PBEsol gives the (0001) surface of phenacite-type germanium nitride (7.8 Å film) an ionization potential (IP) of 6.0 eV.

rev-vdW-DF2 gives a 2D slab of Zn₂PI in No. 160 (1 layer) (remark: doubtful) an ionization potential (IP) of 4.1 eV.

AM05 predicts that the (001) surface of orthorhombic lead fluoride (7.8 Å film) has an ionization potential (IP) of 6.4 eV.

r²SCAN predicts that a 2D slab of CuI (copper(I) iodide) in No. 156 (1 layer) has an ionization potential (IP) of 4.9 eV. In the lab, CuI (F-43m) shows an ionisation energy of 6 eV (photoemission threshold).

PBEsol gives the (11-20) surface of GaAl2Sb3 in P3m1 (8.7 Å film) an ionization potential (IP) of 4.8 eV.

PBEsol predicts that the (111) surface of diamond cubic silicon in No. 227 (6.3 Å film, hydrogen-capped) has an ionization potential (IP) of 4.9 eV.

vdW-DF-cx gives the (010) surface of TaVO₅ in No. 11 (3.7 Å film) an ionization potential (IP) of 6.6 eV.

LDA gives the (110) surface of MgV₂O₆ (magnesium metavanadate) in No. 12 (13.0 Å film) an ionization potential (IP) of 7.7 eV.